wurtzite CdS (10$\bar{1}$0) (P6$_{3}$mc, hexagonal), thickness t = 7.3 Å by PBE => surface energy 0.31 J/m2